Relaxed structures from a DFT study of In on As's site near the interface of HfO2 on In-terminated InAs(001)

They can include metastable forms and reference structures, such as a clean host or a free molecule. Learned potentials proposed many of the starting structures, and made any amorphous part.

A periodic cell (As39H2Hf42In49O95, charge +2), relaxed in r2SCAN:
227
Lattice="12.2171 0 0 0 12.2171 0 -0.5656 0.4822 28.2393" pbc="T T T"
In 5.888 3.763 0.127
In 11.758 3.146 0.296
In 9.338 11.845 0.502
In 2.978 0.064 0.769
In 2.696 6.678 0.772
As 1.215 4.71 1.733
In 7.863 5.121 1.732
As 4.647 1.783 1.821
As 4.634 8.038 1.816
As 7.347 10.823 1.844
As 10.488 1.544 1.884
As 9.79 7.069 2.008
As 1.459 10.648 2.22
In 2.874 3.149 3.203
In 11.933 6.049 3.413
In 8.777 9.164 3.351
In 12.057 0.065 3.487
In 5.887 0.17 3.457
In 8.906 3.155 3.468
In 3.021 9.173 3.65
In 5.594 6.525 3.71
As 10.415 10.697 4.828
As 1.384 1.679 4.876
As 4.287 4.644 4.905
As 1.28 7.625 4.891
As 7.464 1.592 4.996
As 10.499 4.579 5.035
As 7.419 7.743 5.087
As 4.484 10.819 5.055
In 2.85 0.132 6.449
In 5.908 3.16 6.448
In 12.003 9.235 6.389
In -0.122 3.113 6.513
In 8.989 6.147 6.519
In 2.769 6.155 6.508
In 8.981 12.226 6.461
In 5.927 9.298 6.641
As 10.521 1.56 7.94
As 1.34 10.749 7.904
As 4.345 1.674 7.972
As 7.379 4.7 7.99
As 4.324 7.71 7.977
As 10.507 7.732 7.962
As 1.292 4.683 8.083
As 7.51 10.78 8.101
In 8.998 3.16 9.396
In 5.862 6.239 9.533
In 2.84 9.251 9.515
In 12.025 12.229 9.453
In 5.867 12.343 9.467
In 2.859 3.182 9.56
In 12.001 6.28 9.579
In 9.026 9.185 9.59
As 1.269 1.607 10.944
As 7.455 1.664 10.87
As 10.398 4.744 10.991
As 4.417 10.756 10.994
As 4.306 4.788 11.074
As 7.402 7.722 11.085
As 1.314 7.805 11.116
As 10.658 10.645 11.052
In 8.95 12.205 12.233
In 11.927 3.153 12.405
In 6.007 3.279 12.359
In 2.833 12.308 12.4
In 8.921 6.23 12.644
In 5.956 9.312 12.64
In 2.784 6.3 12.69
In -0.017 9.328 12.85
As 4.498 1.642 13.673
As 10.207 1.672 13.741
As 1.242 4.55 14.03
As 7.72 10.756 13.983
As 7.327 4.683 14.16
As 10.558 7.634 14.197
As 4.279 7.938 14.194
As 1.514 11.058 14.269
In 6.007 12.346 15.125
In 3.107 3.146 15.233
In 11.811 0.43 15.312
In 8.515 2.734 15.492
In 11.532 5.528 15.499
In 5.581 6.093 15.5
In 9.407 9.404 15.76
In 3.228 9.723 15.939
O 11.074 10.774 15.995
O 10.073 4.142 16.117
O 3.91 4.893 16.073
O 5.134 10.818 16.227
O 6.672 1.7 16.443
O 2.762 1.706 16.627
O -0.138 2.009 16.776
H 8.226 9.321 17.014
O 9.421 1.716 17.159
O 1.566 9.242 17.291
O 5.599 6.335 17.649
O 8.414 6.536 17.615
O 10.885 8.362 17.555
O 11.786 5.363 17.674
Hf -0.26 10.12 17.696
Hf 10.707 3.232 17.812
O 4.122 9.052 17.806
Hf 1.462 1.707 18.01
Hf 3.863 5.283 18.078
Hf 5.654 10.378 18.175
O 0.801 11.944 18.247
Hf 5.819 1.819 18.262
O 4.681 3.364 18.328
Hf 10.225 6.708 18.451
O 10.116 10.924 18.546
O 7.511 11.406 18.467
O 4.883 12.298 18.509
O 2.271 3.91 18.563
Hf 9.057 0.509 18.749
O 2.289 6.536 18.699
Hf 7.069 6.816 18.969
O 6.88 8.888 18.986
O 9.729 4.601 19.137
Hf 2.57 8.682 19.065
O 0.099 3.1 19.194
O 7.532 2.038 19.255
Hf 0.759 5.17 19.424
O 10.011 2.13 19.631
O 0.465 9.636 19.635
Hf 8.635 9.966 19.637
O 2.566 1.267 19.686
O 9.007 7.768 19.812
O 2.905 10.587 19.765
O 11.74 6.867 19.933
O 4.339 5.11 20.071
O 7.21 5.082 20.064
O 4.332 7.913 20.174
Hf 3.439 3.229 20.261
Hf 8.449 3.508 20.298
O 5.344 10.481 20.256
Hf 1.228 11.535 20.343
O 5.018 1.906 20.46
Hf 4.23 12.139 20.476
O 11.722 12.552 20.52
O 8.976 11.844 20.658
O 2.112 4.933 20.998
Hf 11.539 2.38 21.076
O 1.817 7.871 21.09
O 10.221 9.544 21.146
Hf -0.081 8.425 21.197
O -0.307 4.548 21.384
Hf 3.432 6.532 21.396
O 6.871 7.32 21.437
Hf 5.614 8.92 21.477
O 7.683 9.781 21.643
O 1.258 2.556 21.785
O 2.627 12.185 21.838
Hf 8.87 7.982 21.931
O 9.711 3.235 21.981
O 6.969 3.31 22.029
O 8.854 5.862 22.028
Hf 10.534 11.543 21.988
O 5.765 12.353 21.955
O 0.379 10.479 22.11
O 3.726 2.962 22.325
Hf 6.873 5.332 22.28
O 4.976 5.673 22.517
Hf 5.511 1.987 22.618
O 10.838 7.442 22.582
O 11.225 1.18 22.692
Hf 10.537 5.102 22.773
O 4.169 8.117 22.75
Hf 1.377 4.487 22.886
Hf 7.182 11.434 23.136
Hf 2.318 1.489 23.194
O 9.014 12.367 23.233
O 2.7 5.886 23.322
O 5.681 10.035 23.28
O 0.046 5.684 23.828
Hf 9.778 1.989 23.881
O 8.621 8.115 23.907
O 10.731 10.595 23.904
O 4.087 1.069 24.079
O 6.749 1.129 24.117
O 11.11 3.525 24.113
Hf 0.653 10.583 24.224
O 1.053 0.414 24.338
O 6.846 5.417 24.32
O 1.773 3.165 24.357
Hf 4.47 6.167 24.422
Hf 4.182 9.28 24.508
O 9.823 5.752 24.649
O 0.357 8.585 24.628
Hf 10.6 7.787 24.704
O 2.641 10.547 24.712
O 8.453 3.108 24.933
O 7.908 10.603 24.875
O 5.64 7.812 25.096
O 3.123 7.664 25.24
O 10.606 0.987 25.452
O 4.149 4.558 25.463
Hf 7.383 8.633 25.505
Hf 11.574 4.812 25.691
Hf 9.76 11.234 25.653
Hf 8.189 5.041 25.848
O 5.047 10.493 25.946
Hf 7.102 1.866 25.992
O 9.776 9.11 26.019
Hf 3.94 12.335 25.958
Hf 1.3 7.421 26.094
O -0.178 11.101 26.055
Hf 0.354 1.122 26.151
O 1.328 5.349 26.174
O 11.502 6.84 26.23
Hf 2.552 3.715 26.31
O 2.47 1.55 26.456
O 8.124 6.962 26.512
O 8.335 0.502 26.71
O 5.371 1.217 26.666
O 0.151 3.101 26.764
O 6.923 3.731 26.937
O 10.001 4.521 27.015
H 2.796 6.759 27.427
O 7.205 9.35 27.405
O 0.995 8.609 27.7
O 3.545 11.477 27.817
O 10.014 10.826 27.87
O 0.497 0.488 27.996
O 3.302 4.155 28.036
In 9.114 8.635 27.97
In 5.366 10.289 28.078
In -0.003 10.514 28.09

A periodic cell (As39H2Hf42In49O95), relaxed in r2SCAN:
227
Lattice="12.2171 0 0 0 12.2171 0 -0.5656 0.4822 28.2393" pbc="T T T"
In 5.961 3.726 0.189
In 11.776 3.172 0.316
In 9.319 11.824 0.528
In 2.711 6.724 0.803
In 2.958 12.204 0.906
As 10.564 1.479 1.849
As 1.239 4.727 1.757
As 4.606 1.763 1.859
In 7.739 5.09 1.9
As 4.601 8.096 1.858
As 7.337 10.805 1.866
As 9.766 7.038 2.041
As 1.382 10.594 2.284
In 8.964 3.105 3.317
In 2.905 3.185 3.281
In 11.922 6.086 3.406
In 5.905 6.354 3.446
In 8.761 9.131 3.4
In 12.059 0.072 3.518
In 5.896 0.184 3.482
In 3.043 9.185 3.662
As 1.355 1.72 4.905
As 4.307 4.773 4.883
As 1.274 7.652 4.906
As 10.389 10.724 4.85
As 7.487 1.645 4.973
As 10.452 4.596 4.998
As 7.323 7.817 5.135
As 4.46 10.862 5.086
In 5.88 3.228 6.368
In 8.939 6.212 6.448
In 11.988 9.261 6.383
In 2.832 0.178 6.459
In 12.053 3.181 6.503
In 2.772 6.171 6.489
In 8.949 12.266 6.457
In 5.916 9.363 6.67
As 10.509 1.592 7.941
As 1.33 10.774 7.914
As 4.357 1.725 7.957
As 7.373 4.726 7.96
As 4.312 7.74 7.986
As 10.487 7.745 7.952
As 1.281 4.72 8.088
As 7.499 10.84 8.141
In 8.979 3.193 9.371
In 12.013 12.258 9.443
In 5.852 0.181 9.474
In 2.853 3.21 9.538
In 5.86 6.256 9.503
In 2.831 9.269 9.51
In 11.983 6.305 9.566
In 9.016 9.208 9.572
As 1.267 1.63 10.941
As 7.449 1.707 10.882
As 10.386 4.762 10.99
As 4.407 10.784 10.993
As 4.303 4.811 11.069
As 7.396 7.737 11.079
As 1.303 7.823 11.118
As 10.65 10.665 11.05
In 8.94 12.23 12.218
In 11.919 3.172 12.395
In 5.999 3.312 12.366
In 2.825 12.328 12.397
In 8.914 6.246 12.634
In 5.947 9.328 12.623
In 2.779 6.314 12.676
In -0.025 9.346 12.838
As 4.495 1.658 13.674
As 10.209 1.679 13.74
As 1.236 4.565 14.029
As 7.711 10.776 13.972
As 7.326 4.702 14.173
As 10.554 7.644 14.193
As 4.277 7.948 14.191
As 1.515 11.065 14.269
In 5.996 12.354 15.126
In 3.096 3.155 15.231
In 11.812 0.427 15.305
In 8.512 2.737 15.488
In 11.525 5.539 15.5
In 5.575 6.105 15.505
In 9.391 9.424 15.731
In 3.225 9.723 15.938
O 11.071 10.771 15.992
O 10.073 4.144 16.118
O 3.906 4.897 16.074
O 5.131 10.82 16.23
O 6.67 1.698 16.45
O 2.749 1.705 16.617
O -0.144 2.001 16.774
H 8.234 9.308 17.005
O 9.417 1.717 17.155
O 1.567 9.232 17.289
O 8.414 6.527 17.621
O 10.895 8.348 17.558
O 11.787 5.36 17.675
O 5.597 6.333 17.656
Hf -0.264 10.108 17.693
Hf 10.706 3.227 17.81
O 4.122 9.047 17.803
Hf 1.457 1.694 18.007
Hf 3.863 5.272 18.083
Hf 5.653 10.372 18.176
O 0.804 11.933 18.239
Hf 5.819 1.813 18.271
O 4.679 3.353 18.318
Hf 10.225 6.704 18.457
O 10.114 10.909 18.533
O 7.51 11.401 18.458
O 4.883 12.291 18.511
O 2.269 3.905 18.561
Hf 9.06 0.5 18.744
O 2.292 6.531 18.698
Hf 7.071 6.809 18.978
O 6.884 8.885 18.976
O 9.736 4.594 19.138
Hf 2.571 8.675 19.066
O 0.101 3.09 19.185
O 7.536 2.029 19.259
Hf 0.758 5.162 19.425
O 10.015 2.122 19.624
O 0.465 9.626 19.634
Hf 8.635 9.958 19.64
O 2.57 1.258 19.676
O 9.007 7.764 19.812
O 2.905 10.582 19.76
O 11.742 6.861 19.937
O 4.342 5.095 20.069
O 7.216 5.07 20.057
O 4.338 7.911 20.173
Hf 3.427 3.215 20.27
Hf 8.455 3.499 20.303
O 5.341 10.47 20.255
Hf 1.227 11.524 20.349
O 5.015 1.901 20.457
Hf 4.23 12.132 20.48
O 11.722 12.54 20.503
O 8.985 11.833 20.638
O 2.116 4.931 20.989
Hf 11.549 2.371 21.071
O 1.822 7.869 21.085
O 10.223 9.536 21.142
Hf -0.078 8.421 21.207
O -0.299 4.538 21.371
Hf 3.44 6.525 21.393
O 6.874 7.313 21.434
Hf 5.617 8.916 21.489
O 7.683 9.774 21.643
O 1.276 2.544 21.767
O 2.625 12.18 21.833
Hf 8.872 7.976 21.94
O 5.771 12.348 21.945
O 9.725 3.226 21.97
O 6.971 3.299 22.024
O 8.862 5.853 22.016
Hf 10.531 11.535 21.989
O 0.377 10.466 22.11
O 3.731 2.957 22.325
Hf 6.882 5.32 22.291
O 4.984 5.665 22.506
Hf 5.509 1.974 22.623
O 10.841 7.438 22.585
O 11.246 1.163 22.677
Hf 10.545 5.094 22.77
O 4.179 8.103 22.753
Hf 1.386 4.48 22.879
Hf 2.32 1.478 23.215
Hf 7.178 11.436 23.167
O 9.004 12.382 23.19
O 2.704 5.888 23.305
O 5.664 10.044 23.279
O 0.057 5.675 23.814
Hf 9.81 1.969 23.886
O 8.621 8.108 23.908
O 10.718 10.603 23.905
O 4.091 1.049 24.071
O 6.739 1.103 24.115
O 11.135 3.512 24.092
Hf 0.637 10.569 24.239
O 1.769 3.159 24.338
O 6.861 5.405 24.31
O 1.039 12.614 24.332
Hf 4.476 6.165 24.412
Hf 4.183 9.277 24.526
O 9.838 5.733 24.637
O 0.342 8.569 24.633
Hf 10.592 7.767 24.724
O 2.624 10.519 24.704
O 8.467 3.083 24.888
O 7.916 10.597 24.883
O 5.651 7.805 25.094
O 3.125 7.652 25.24
O 4.148 4.54 25.405
O 10.621 0.97 25.451
Hf 7.394 8.613 25.541
Hf 11.597 4.788 25.684
Hf 9.768 11.222 25.696
Hf 8.204 5.011 25.858
Hf 7.126 1.85 25.986
O 9.765 9.087 26.037
O 5.019 10.463 25.986
Hf 3.954 12.332 26.004
Hf 1.304 7.408 26.108
O -0.189 11.08 26.065
Hf 0.383 1.111 26.169
O 1.344 5.335 26.167
O 11.511 6.813 26.233
Hf 2.58 3.704 26.311
O 2.475 1.55 26.391
O 8.128 6.932 26.492
O 8.361 0.485 26.714
O 5.393 1.216 26.665
O 0.167 3.085 26.765
O 6.95 3.694 26.874
O 10.021 4.488 26.987
H 2.767 6.751 27.445
O 7.199 9.33 27.426
O 0.989 8.617 27.688
O 3.537 11.512 27.843
O 10.013 10.816 27.876
O 3.373 4.111 28.001
In 9.118 8.651 28.026
O 0.553 12.665 27.992
In -0.001 10.506 28.117
In 5.294 10.2 28.154

A periodic cell (As39H2Hf42In49O95, charge +4), relaxed in r2SCAN:
227
Lattice="12.2171 0 0 0 12.2171 0 -0.5656 0.4822 28.2393" pbc="T T T"
In 0.333 9.713 0.01
In 0.621 2.545 0.459
In 9.048 3.933 0.53
In 9.416 11.953 0.538
In 3.045 0.362 0.656
In 2.797 6.664 0.714
As 4.691 8.099 1.715
As 10.877 8.08 1.668
As 10.772 1.583 1.815
As 1.331 4.785 1.806
As 7.47 10.846 1.809
As 4.786 1.941 1.924
As 1.635 10.822 2.007
In 9.147 9.352 3.244
In 3.023 3.414 3.304
In 12.054 6.313 3.312
In 6.193 0.258 3.399
In 9.329 3.111 3.445
In 0.033 0.06 3.472
In 3.124 9.349 3.51
In 5.798 6.689 3.598
As 1.536 1.78 4.813
As 1.453 7.793 4.842
As 7.635 1.792 4.932
As 10.611 4.826 4.908
As 4.512 4.854 4.913
As 7.668 7.905 4.888
As 10.583 10.856 4.896
As 4.609 10.993 4.921
In 2.994 0.251 6.411
In -0.003 3.26 6.392
In 6.058 3.316 6.445
In -0.052 9.34 6.395
In 9.134 0.2 6.466
In 2.926 6.339 6.479
In 9.061 6.306 6.472
In 6.108 9.446 6.457
As 10.678 1.743 7.913
As 4.49 1.787 7.924
As 10.627 7.832 7.925
As 4.525 7.884 7.896
As 1.494 10.873 7.886
As 1.409 4.817 7.987
As 7.527 4.834 7.983
As 7.626 10.906 8.018
In 5.981 0.211 9.436
In 9.129 3.285 9.401
In -0.068 12.346 9.415
In 2.955 3.29 9.485
In -0.113 6.361 9.542
In 5.974 6.368 9.5
In 9.127 9.297 9.536
In 3 9.361 9.473
As 7.55 1.773 10.836
As 1.392 1.713 10.912
As 10.521 4.842 11.007
As 4.408 4.883 11.013
As 1.445 7.891 11.047
As 10.754 10.758 11.003
As 4.535 10.857 10.994
As 7.516 7.827 11.065
In 9.034 12.306 12.195
In 6.06 3.345 12.341
In -0.179 3.219 12.401
In 2.924 12.395 12.387
In 8.998 6.307 12.642
In 2.87 6.359 12.638
In 6.041 9.371 12.639
In 0.081 9.39 12.775
As 4.548 1.736 13.705
As 10.296 1.746 13.729
As 1.356 4.613 14.038
As 7.771 10.881 13.95
As 7.347 4.76 14.169
As 10.674 7.693 14.155
As 4.34 7.973 14.192
As 1.597 11.104 14.235
In 6.024 12.4 15.154
In 11.88 0.447 15.273
In 3.137 3.175 15.32
In 8.582 2.826 15.463
In 11.628 5.579 15.484
In 5.546 6.101 15.548
In 9.451 9.497 15.612
In 3.248 9.722 15.94
O 11.153 10.8 15.978
O 10.183 4.174 16.097
O 5.148 10.836 16.227
O 3.941 4.872 16.307
O 6.608 1.734 16.518
O 2.895 1.775 16.783
O -0.076 1.972 16.808
H 8.369 9.33 16.926
O 9.416 1.781 17.14
O 1.606 9.229 17.299
O 8.531 6.541 17.5
O 10.998 8.336 17.555
O -0.343 5.337 17.686
O 5.614 6.373 17.7
Hf -0.232 10.103 17.679
Hf 10.766 3.238 17.793
O 4.132 9.042 17.842
Hf 1.498 1.656 18.079
Hf 5.676 10.365 18.149
Hf 5.797 1.783 18.324
Hf 3.979 5.26 18.267
O 0.856 11.913 18.305
Hf 10.308 6.69 18.393
O 7.521 11.432 18.443
O 10.144 10.912 18.508
O 4.885 12.248 18.594
Hf 9.062 0.514 18.705
O 4.784 3.415 18.663
O 2.38 3.916 18.764
O 2.349 6.491 18.775
Hf 7.193 6.883 18.844
O 7.008 8.92 18.753
O 9.75 4.588 19.125
Hf 2.576 8.638 19.073
O 0.148 3.082 19.206
O 7.524 1.985 19.291
Hf 0.8 5.154 19.463
O 10.029 2.121 19.611
Hf 8.677 9.966 19.592
O 0.451 9.576 19.653
O 2.591 1.25 19.77
O 9.08 7.741 19.774
O 2.891 10.522 19.822
O 7.171 5.049 19.862
O 11.745 6.804 19.941
Hf 8.438 3.511 20.259
O 4.24 7.835 20.255
O 5.358 10.335 20.257
Hf 3.417 3.123 20.436
Hf 1.202 11.453 20.398
Hf 4.216 11.995 20.539
O 4.991 1.754 20.602
O 4.546 5.111 20.611
O 9.014 11.813 20.595
O 11.739 12.527 20.565
Hf 11.514 2.364 21.066
O 2.101 4.991 21.103
O 6.824 7.321 21.07
O 1.694 7.794 21.205
Hf -0.184 8.376 21.197
O 10.163 9.519 21.189
O -0.368 4.494 21.436
Hf 3.316 6.622 21.622
Hf 5.509 8.843 21.556
O 7.624 9.731 21.612
O 1.287 2.542 21.811
Hf 6.394 5.336 21.787
O 9.62 3.208 21.94
Hf 8.726 7.886 21.879
O 2.58 12.129 21.886
O 6.812 3.342 21.955
Hf 10.518 11.505 21.99
O 8.527 5.741 22.076
O 0.322 10.412 22.142
O 5.655 12.115 22.102
O 3.759 2.932 22.47
O 10.669 7.325 22.539
Hf 5.5 1.877 22.64
O 3.756 8.781 22.639
O 11.124 1.208 22.677
Hf 10.364 5.085 22.745
O 5.079 6.585 22.763
Hf 1.274 4.45 22.912
Hf 7.185 11.271 23.129
O 8.941 12.288 23.113
Hf 2.275 1.395 23.261
O 2.856 5.601 23.489
O 5.985 9.59 23.581
Hf 9.637 1.933 23.81
O -0.061 5.62 23.871
O 8.467 8.134 23.874
O 10.706 10.559 23.994
O 4.085 0.969 24.06
O 6.779 1.057 24.114
O 10.871 3.545 24.119
O 0.832 12.555 24.2
O 1.678 3.102 24.348
Hf 0.604 10.523 24.254
O 6.309 5.093 24.439
O 9.625 5.77 24.6
O 0.233 8.521 24.623
Hf 4.047 9.205 24.555
Hf 4.486 6.008 24.717
Hf 10.443 7.825 24.695
O 8.317 3.098 24.902
O 2.619 10.636 24.892
O 7.861 10.707 24.97
O 2.939 7.613 25.17
O 5.409 7.718 25.313
O 10.456 0.916 25.389
Hf 7.15 8.784 25.381
Hf 7.948 5.053 25.62
Hf 11.274 4.782 25.752
Hf 9.685 11.188 25.762
Hf 7.079 1.831 25.938
O 5.069 10.498 25.934
Hf 3.869 12.231 25.908
Hf 0.186 0.939 26.121
Hf 1.139 7.323 26.066
O 9.61 9.056 26.075
O 2.281 1.313 26.169
O 4 4.468 26.17
O 11.297 6.832 26.221
O -0.089 11.067 26.189
Hf 2.158 3.571 26.272
O 1.089 5.276 26.259
O 7.861 6.909 26.411
O -0.067 3.034 26.529
O 5.188 1.559 26.578
O 8.207 0.518 26.774
O 9.62 4.581 26.99
O 6.961 3.711 27.117
H 2.806 6.587 27.374
O 7.094 9.26 27.375
O 0.983 8.475 27.679
In 4.932 3.335 27.804
O 10.067 11.082 27.783
In 8.798 8.13 27.892
O 3.711 11.696 27.865
O 0.388 0.948 28.11
In 5.372 10.284 28.119
O 2.195 3.085 28.18

A periodic cell (As39H2Hf42In49O95, charge +3, net moment 1 μB), relaxed in r2SCAN:
227
Lattice="12.2171 0 0 0 12.2171 0 -0.5656 0.4822 28.2393" pbc="T T T"
In 11.723 3.196 0.284
In 9.314 11.886 0.548
In 2.932 0.176 0.676
In 2.685 6.707 0.735
As 1.223 4.726 1.712
As 10.896 8.106 1.709
As 4.576 8.133 1.751
As 10.56 1.538 1.877
As 7.4 10.753 1.853
As 4.764 1.766 1.951
As 1.565 10.769 2.215
In 6.583 3.921 2.281
In 2.9 3.268 3.221
In 11.927 6.204 3.279
In 9.08 9.234 3.274
In 5.791 6.519 3.4
In 6.075 0.084 3.511
In 12.142 0.107 3.516
In 9.041 2.984 3.504
In 3.058 9.235 3.648
As 4.406 4.76 4.849
As 1.466 1.739 4.867
As 10.492 4.681 4.88
As 1.345 7.647 4.863
As 7.555 7.768 4.864
As 10.507 10.799 4.9
As 7.524 1.57 5.107
As 4.532 10.853 5.058
In -0.103 3.209 6.41
In 8.996 6.206 6.44
In 12.086 9.258 6.381
In 2.908 0.176 6.46
In 5.931 3.215 6.451
In 2.859 6.229 6.489
In 6.067 9.284 6.504
In 9.081 12.248 6.578
As 10.615 1.659 7.941
As 10.546 7.747 7.917
As 4.448 7.763 7.926
As 1.406 10.781 7.902
As 4.397 1.71 7.977
As 1.334 4.736 8.014
As 7.442 4.746 7.96
As 7.55 10.757 8.094
In 9.052 3.217 9.393
In -0.126 12.274 9.44
In 2.874 3.22 9.525
In -0.174 6.306 9.545
In 5.922 6.267 9.515
In 2.934 9.279 9.48
In 5.92 12.348 9.453
In 9.081 9.184 9.581
As 7.498 1.697 10.842
As 1.323 1.64 10.945
As 4.344 4.814 11.038
As 10.456 4.78 10.999
As 10.704 10.678 11.022
As 4.471 10.778 11.002
As 7.453 7.733 11.089
As 1.381 7.829 11.067
In 8.993 12.24 12.204
In 6.021 3.285 12.341
In -0.242 3.174 12.409
In 2.882 12.333 12.398
In 5.996 9.31 12.645
In 8.958 6.241 12.655
In 2.825 6.314 12.66
In 0.039 9.345 12.801
As 4.513 1.678 13.696
As 10.244 1.693 13.735
As 1.301 4.57 14.037
As 7.739 10.807 13.955
As 7.313 4.708 14.162
As 10.619 7.654 14.166
As 4.31 7.927 14.205
As 1.556 11.063 14.252
In 6.011 12.358 15.133
In 11.85 0.43 15.288
In 3.129 3.165 15.292
In 8.539 2.782 15.465
In 11.583 5.554 15.487
In 5.553 6.074 15.562
In 9.426 9.449 15.661
In 3.236 9.702 15.939
O 11.119 10.772 15.967
O 10.129 4.158 16.092
O 3.939 4.853 16.248
O 5.136 10.814 16.224
O 6.622 1.701 16.482
O 2.832 1.737 16.714
O -0.118 1.977 16.795
H 8.316 9.314 16.96
O 9.396 1.768 17.144
O 1.588 9.216 17.3
O 10.945 8.341 17.548
O 8.466 6.527 17.577
O 11.821 5.346 17.678
O 5.616 6.329 17.715
Hf -0.246 10.102 17.674
Hf 10.725 3.239 17.793
O 4.126 9.033 17.829
Hf 1.476 1.68 18.047
Hf 3.945 5.247 18.247
Hf 5.663 10.355 18.154
Hf 5.799 1.761 18.291
O 0.825 11.919 18.26
Hf 10.266 6.7 18.418
O 7.508 11.423 18.434
O 4.732 3.349 18.547
O 10.128 10.919 18.494
O 4.869 12.244 18.572
Hf 9.055 0.509 18.71
O 2.323 3.889 18.694
O 2.33 6.493 18.758
O 6.965 8.902 18.825
Hf 7.138 6.853 18.942
O 9.721 4.581 19.134
Hf 2.57 8.645 19.073
O 0.108 3.089 19.191
O 7.508 1.989 19.286
Hf 0.768 5.153 19.442
O 10.01 2.119 19.619
O 0.44 9.611 19.637
Hf 8.662 9.969 19.584
O 2.556 1.21 19.729
O 9.063 7.761 19.793
O 2.891 10.528 19.814
O 11.738 6.831 19.942
O 7.194 5.066 20.025
O 4.311 7.852 20.215
Hf 8.424 3.489 20.28
O 5.365 10.378 20.261
Hf 3.412 3.155 20.383
O 4.389 5.08 20.355
Hf 1.209 11.503 20.351
Hf 4.208 12.02 20.529
O 11.724 12.546 20.532
O 4.975 1.778 20.584
O 9.005 11.825 20.59
Hf 11.517 2.381 21.056
O 2.062 4.983 21.06
O 1.756 7.841 21.112
O 6.886 7.345 21.203
Hf -0.134 8.412 21.193
O 10.195 9.545 21.158
O -0.358 4.509 21.401
Hf 3.346 6.571 21.492
Hf 5.546 8.874 21.537
O 7.661 9.787 21.61
O 1.297 2.566 21.758
Hf 8.798 7.982 21.899
O 2.583 12.149 21.875
O 9.646 3.231 21.959
O 6.835 3.332 22.016
Hf 10.523 11.532 21.977
Hf 6.671 5.373 22.1
O 8.657 5.831 22.137
O 0.343 10.46 22.124
O 5.636 12.151 22.109
O 3.747 2.979 22.432
Hf 5.476 1.904 22.64
O 10.737 7.401 22.557
O 3.835 8.734 22.641
O 11.212 1.205 22.688
O 5.06 6.426 22.664
Hf 10.45 5.124 22.752
Hf 1.32 4.468 22.902
Hf 7.2 11.339 23.143
O 8.957 12.381 23.098
Hf 2.273 1.448 23.209
O 2.824 5.705 23.396
O 6.022 9.65 23.567
Hf 9.73 1.97 23.828
O -0.001 5.689 23.802
O 8.525 8.157 23.886
O 10.707 10.603 23.943
O 4.037 1.031 24.098
O 6.74 1.077 24.118
O 11.014 3.559 24.089
Hf 0.614 10.578 24.244
O 6.587 5.267 24.324
O 0.971 12.618 24.322
O 1.711 3.127 24.354
Hf 4.101 9.242 24.543
O 9.722 5.775 24.635
Hf 4.496 6.058 24.62
O 0.288 8.58 24.607
Hf 10.492 7.856 24.706
O 8.409 3.091 24.932
O 2.628 10.62 24.893
O 7.917 10.734 24.949
O 3.024 7.623 25.173
O 5.482 7.754 25.251
O 10.517 0.975 25.427
Hf 7.218 8.805 25.377
Hf 11.427 4.846 25.674
O 4.076 4.456 25.778
Hf 8.053 5.029 25.775
Hf 9.748 11.224 25.78
Hf 7.112 1.836 25.933
O 5.081 10.561 25.933
Hf 3.867 12.267 25.939
Hf 1.204 7.43 26.078
O 9.639 9.086 26.07
O -0.172 11.079 26.103
Hf 0.242 1.031 26.177
O 1.182 5.365 26.179
O 11.391 6.879 26.21
Hf 2.225 3.65 26.325
O 7.951 6.924 26.438
O 2.35 1.453 26.451
O 5.236 1.481 26.618
O 0.066 3.092 26.704
O 8.246 0.515 26.766
O 6.869 3.716 26.951
O 9.908 4.537 27.012
H 2.759 6.695 27.394
O 7.108 9.268 27.372
In 4.917 3.375 27.646
O 0.987 8.611 27.673
O 10.057 11.072 27.817
In 8.845 8.168 27.913
O 3.647 11.603 27.866
O 0.391 0.55 28.055
O 2.951 3.748 28.124
In 5.347 10.243 28.113
In -0.147 10.435 28.226
